Calculated properties

formula; space group; functional; net spin moment [μ_B/atom]
MgCoO₂; R3̄m, no. 166; DFT-PBEsol; 0.75